Calculated properties

| formula | space group | case | functional | result |
|---|---|---|---|---|
| Mn2Zn3Zr | #123 | -3% biaxial strain in the (001) plane, other dimensions held | r2SCAN meta-GGA | DOS near EF (about ±0.4 eV) 0.480 states/eV per atom; largest on-site spin moment 3.786 μB; strain-induced change in total energy 19.16 meV per atom; mean in-plane stress (negative in compression) -7.022 GPa |
| inverse Heusler CoFe2Ge | - | -1% biaxial strain in the (110) plane | MS-B86bl | calculated Eg 0.00 eV |